| Compound | Space group | Case | Method | Remark | Result |
|---|---|---|---|---|---|
| c-boron arsenide | - | point defect Ge_{B}, most stable geometry for each charge state | DD-r²SCAN | not checked against measurements | principal value of the isotropic elastic dipole tensor, P, for q = 0 (positive = expansive) 14.1 eV |
| rocksalt zirconium nitride | Fm-3m | point defect Cd_{Zr} | RPBE | not checked against measurements | elastic dipole P, with P_ij = P δ_ij (positive for expansion of the host) 4.7 eV |
| rocksalt tantalum carbide | Fm-3m | point defect W_{Ta} | RPBE | not checked against measurements | elastic dipole P, with P_ij = P δ_ij (positive for expansion of the host) -3.1 eV |
| zincblende indium phosphide | - | point defect Cr_{i}, lowest-energy structure on the migration pathway | DFT (PBEsol) | the same calculation in r2SCAN missed its lab check | triply degenerate eigenvalue of the elastic dipole tensor (q = +1, E_F = E_v, > 0 for dilatation of the crystal) 4.0 eV |
| zincblende gallium antimonide | - | point defect Zn_{Ga}, most stable geometry for each charge state | r2SCAN meta-GGA | not checked against measurements | triply degenerate eigenvalue of the elastic dipole tensor (q = -1, E_F = E_v, > 0 for dilatation of the crystal) -1.1 eV |
| BN | F-43m | Be on B's site next to C on N's site, in its lowest form at each charge | DD-r²SCAN | the pair may not be bound; not checked against measurements | triply degenerate eigenvalue of the elastic dipole tensor (q = -2, E_F = E_v, > 0 for dilatation of the crystal) 14.0 eV |
| bcc iron | Im-3m | point defect W_{Fe} | DFT (PBEsol) | the same calculation in RPBE missed its lab check | elastic dipole P, with P_ij = P δ_ij (positive for expansion of the host) 8.5 eV |
| cuprite cuprous oxide | - | Zn_{Cu}–V_{O} complex, most stable geometry for each charge state | r2SCAN meta-GGA | not checked against measurements | triply degenerate eigenvalue of the elastic dipole tensor (q = +1, E_F = E_v, > 0 for dilatation of the crystal) -13.9 eV |